DFT results

calcium pyroniobate (C2/m) / SCAN+rVV10 / hole eff. mass (directional harmonic avg.) 1.839 m_0
HgPb3S4 (P4/mmm) / DFT (PBEsol) / lowest optical phonon frequency at Γ (imaginary shown as negative) -29.94 1/cm
Zn5CuIr2 (I4/mmm) / MACE-MPA-0 (machine-learned potential) / Voigt–Reuss–Hill shear modulus 57.86 GPa / VRH-averaged elastic modulus E 154.8 GPa / elastic stiffness c11 245.9 GPa / elastic stiffness c12 90.56 GPa / elastic stiffness c13 140.6 GPa / elastic stiffness c33 194.8 GPa
PtSeBr2 (P2_1/m) / HSEsol / computed minimum direct energy gap 2.079 eV